Compound  Space group  Functional  Result
Ag$_{3}$ZrBr$_{8}$  R$\bar{3}$m, no. 166  r2SCAN+rVV10  magnetisation μ$_{0M}$ 0.034 T; DOS spin polarization at E$_{F}$ -72 %
Cs2MnO4  Pnma  r2SCAN+U  magnetisation μ$_{0M}$ 0.079 T
La$_{2}$CoRu$_{2}$  Immm, no. 71  r2SCAN  magnetisation μ$_{0M}$ 0.32 T; DOS spin polarization at E$_{F}$ -53 %
MgIn$_{2}$CrF$_{6}$  I4/mmm, no. 139  r2SCAN+U  magnetisation μ$_{0M}$ 0.33 T
Rb$_{3}$CeTh$_{2}$Se$_{6}$  C2/m, no. 12  r2SCAN+rVV10  magnetisation μ$_{0M}$ 0.056 T; DOS spin polarization at E$_{F}$ 37 %
Y$_{8}$Mg  Fmmm, no. 69  r2SCAN  magnetisation μ$_{0M}$ 0.00 T; DOS spin polarization at E$_{F}$ 25 %
Li$_{2}$ZnCoF$_{6}$  R3, no. 146  r2SCAN+U  magnetisation μ$_{0M}$ 0.34 T
MoNi14Pt  Amm2  r2SCAN  magnetisation μ$_{0M}$ 0.56 T; DOS spin polarization at E$_{F}$ -66 %